Computed values

r2SCAN meta-GGA predicts that barium indium silicide (Ba5In5Si) (P-6m2) has an ωp of 1.95 eV, an rms band velocity at the Fermi level of 3.62 ×10⁵ m/s, a ρ·λ of 50.2 ×10⁻¹⁶ Ω m², a plasma frequency along the direction where it is lowest of 1.64 eV, an ωp,max of 2.08 eV and a ρλ product along the best axis of 46.1 ×10⁻¹⁶ Ω m².
r2SCAN+U predicts that cesium barium vanadium fluoride (Cs2BaV3F12) (C2/m) has a magnetization M of 0.39 μ_B/atom.
r2SCAN meta-GGA predicts that Y2GaS (Cmcm) has a worst-axis ρ0λ of 35.1 ×10⁻¹⁶ Ω m².
r2SCAN meta-GGA predicts that Y5S6 (C2/m) has a 400–700 nm absorption cross section per volume of a sphere in water in the small-particle limit of 22 μm²/μm³ and a 700–1350 nm absorption cross section per volume of a sphere in water in the small-particle limit of 25 μm²/μm³.
r2SCAN+rVV10 gives CoC6O2N6H8 (C2/m) an electron DOS effective mass of 4.1 m₀, a conduction band effective density of states Nc at 300 K of 2.1e+20 per cm³, a gap to the next-higher conduction band in the same spin channel of 1.49 eV, a separation between Ec↑ and Ec↓ of 2.40 eV, a valence-band hole effective mass of 2.8 m₀ and a density-of-states mass md* for holes of 2.8 m₀.
r2SCAN meta-GGA predicts that the Ni-Rh-Pt compound Ni2RhPt8 (C2/m) has a volume magnetization μ0M of 0.39 T and a degree of spin polarisation at the Fermi energy of -22 %.
r2SCAN meta-GGA gives the Ba-Rh-Pd compound Ba5RhPd (C2/c) a worst-axis ρ0λ of 66.3 ×10⁻¹⁶ Ω m².
r2SCAN meta-GGA gives calcium copper phosphide (Ca2CuP) (Amm2) (remark: metallic, and in good metals electrons carry most of the heat) a Pugh's ratio B/G of 1.51, a longitudinal sound velocity of 5.54 km s⁻¹, a transverse sound velocity of 3.28 km s⁻¹, an average acoustic velocity of 3.64 km s⁻¹, a ΘD of 384 K and a κL,min of 0.85 W m⁻¹ K⁻¹.
HSE06 hybrid DFT predicts that F5O2Sn (C2) has a size of the largest magnetic moment inside any oxygen atomic sphere of 0.30 μB.
r2SCAN meta-GGA gives calcium nickel platinum carbide (Ca3Ni6PtC2) (R-3m) a bare Drude plasma energy of 2.10 eV, a Q_LSP (−ε′/ε″) at 633 nm of 0.01, a solar absorptance αs (opaque) of 46 %, a visible light transmission (VLT) through a 10 nm film of 28 %, a bandwidth of hyperbolic dispersion of 0.00 eV and an average interband contribution to Im(ε) in the 800–2500 nm range of 35.
r2SCAN+rVV10 predicts that francium vanadium telluride (FrVTe2) (C2/c) has an EFG Vzz (Fr) of 6.00 ×10²¹ V/m², a Fr-site field-gradient asymmetry parameter of 0.75, an EFG Vzz (V) of 2.45 ×10²¹ V/m², a V-site field-gradient asymmetry parameter of 0.56, a V quadrupolar coupling constant CQ (absolute value) of 3.08 MHz and a highest pure quadrupole resonance frequency of vanadium of 0.639 MHz.
r2SCAN meta-GGA predicts that CmClF2 (Cmcm) has an effective valence band density of states (300 K) of 2.7e+20 per cm³, a splitting between the top valence band and the next same-spin band of 0.03 eV and a separation of the valence-band edges of the two spin channels of 0.25 eV.
r2SCAN meta-GGA gives yttrium scandium selenide (YScSe2) (R-3m) a real part ε1 of the complex permittivity for 633 nm light of -4.4 and an imaginary part of the dielectric constant at a wavelength of 633 nm of 2.6.
r2SCAN meta-GGA gives YCu4Al8Si (I4/mmm) a 3p orbital population per Si atom (occupied states) of 3.1 and a silicon 3p band centre (filled states only, Fermi level at zero) of -3.71 eV.
r2SCAN with spin–orbit coupling gives the Y-Ru compound YRu2 (Fd-3m) an orbital magnetic moment of ruthenium with spins along the a axis of 0.021 μB.
HSE06 hybrid DFT predicts that rubidium barium neptunium sulfide (Rb3Ba2NpS6) (C2/m) has a computed direct gap Eg^dir of 1.88 eV.
HSE06 hybrid DFT gives C11H12O3 (C2) a computed direct gap Eg^dir of 3.99 eV and a computed band gap including spin-orbit coupling of 3.66 eV.
r2SCAN+rVV10 predicts that C15H18Cl2O (C2) has an electron DOS effective mass of 9.1 m₀, a conduction band effective density of states Nc at 300 K of 6.9e+20 per cm³, a splitting between the lowest and second-lowest conduction bands of 0.01 eV, a valence-band hole effective mass of 9.7 m₀, a density-of-states mass md* for holes of 7.8 m₀ and an effective valence band density of states (300 K) of 5.4e+20 per cm³.
r2SCAN meta-GGA predicts that the Ta-W-Mo compound Ta3W2Mo3 (Immm) has a CIE 1976 lightness of 79, a CIE 1976 a* coordinate of 2, a b* (CIELAB color) of 3 and a CIELAB chroma C* of 3.
r2SCAN+rVV10 predicts that AgClSe2 (P21/c) has an EFG Vzz (Ag) of 2.68 ×10²¹ V/m², an Ag-site field-gradient asymmetry parameter of 0.60, an EFG Vzz (Cl) of -8.05 ×10²¹ V/m², a Cl-site field-gradient asymmetry parameter of 0.40, a Cl quadrupolar coupling constant CQ (absolute value) of 15.9 MHz and a highest pure quadrupole resonance frequency of chlorine of 8.16 MHz.
r2SCAN meta-GGA gives the V-Co compound V4Co5 (I4/mmm) an elastic stiffness C11 of 331 GPa, an elastic stiffness C12 of 130 GPa, an elastic stiffness C13 of 163 GPa, an elastic stiffness C33 of 191 GPa, an elastic stiffness C44 of 128 GPa and an elastic stiffness C66 of 63.1 GPa.
r2SCAN+U+rVV10 gives MnCrCl6 (C2) a magnetization M of 0.00 μ_B/atom.
r2SCAN+rVV10 shifted to the HSE06 gap predicts that C8H16Cl2S2Se (C2/c) has an optical absorption edge at 1 μm⁻¹ (direct transitions only) of 3.57 eV, a computed optical absorption onset relative to Eg of 0.22 eV, an optical absorption edge at 10 μm⁻¹ (direct transitions only) of 3.87 eV, an α at 589 nm (direct transitions only) of 0.00 per μm and a maximum theoretical PV efficiency for a 0.5-micrometer-thick absorber (direct absorption only) of 1.0 %.
r2SCAN meta-GGA predicts that the Cr-Mn-Co compound CrMnCo2 (P4/mmm) has a site-projected magnetic moment of Cr of 1.57 μB, a site-projected magnetic moment of Mn of 3.06 μB and a site-projected magnetic moment of Co of 1.29 μB.
r2SCAN meta-GGA gives LaHfCo (P4/nmm) an ωp of 4.71 eV, an rms band velocity at the Fermi level of 4.43 ×10⁵ m/s, a ρ·λ of 10.3 ×10⁻¹⁶ Ω m², a plasma frequency along the direction where it is lowest of 4.18 eV, an ωp,max of 5.63 eV and a ρλ product along the best axis of 7.70 ×10⁻¹⁶ Ω m².
r2SCAN+rVV10 predicts that rubidium potassium gallium antimonide (RbK2GaSb2) (Ibam) has an enthalpy of formation of -0.52 eV atom⁻¹.
r2SCAN meta-GGA gives La2ScGaO6 (P21/c) a computed direct gap Eg^dir of 4.85 eV.
r2SCAN meta-GGA gives lanthanum iridium silver germanide (La2Ir4AgGe3) (P-4m2) a dNN(Ir–Ge) of 2.44 Å, a dNN(Ir–Ag) of 2.64 Å and a dNN(La–Ir) of 3.17 Å.
r2SCAN+rVV10 gives thulium telluride (TmTe2) (P4/nmm) a CIE 1976 lightness of 59, a CIE 1976 a* coordinate of 8, a b* (CIELAB color) of -10 and a CIELAB chroma C* of 13.
r2SCAN+U gives potassium copper plutonium oxide (K2CuPu3O12) (P-1) an average Bader charge of K of 0.90 e, an average Bader charge of Cu of 1.27 e, an average Bader charge of Pu of 2.76 e and an average Bader charge of O of -0.94 e.
r2SCAN+rVV10 predicts that Y2SnSe4 (Fd-3m) has a computed direct gap Eg^dir of 1.43 eV and a computed band gap including spin-orbit coupling of 1.34 eV.
r2SCAN+rVV10 gives rubidium lithium neptunium telluride (RbLiNpTe3) (Cmcm) an average Bader volume of Rb of 29.2 Å3, an average Bader volume of Li of 3.8 Å3, an average Bader volume of Np of 22.4 Å3 and an average Bader volume of Te of 49.3 Å3.